r²SCAN predicts that a Ga atom (bonded to 5 O; 3.51 Å from the defect) at an O vacancy holding one H (charge +1; as H on metal; the missing O was bonded to 3 Ga; nearest metals Ga at 1.9 Å, Ga at 2.0 Å, Ga at 2.3 Å, Ga at 3.4 Å and Ga at 3.4 Å) in amorphous Ga-Zn-O with Ga:Zn = 5:1 (remark: such values missed their lab check; a learned potential made the glass) has a C_Q (e²qQ/h) of ⁷¹Ga of 18.5 MHz and a η_Q of 0.49.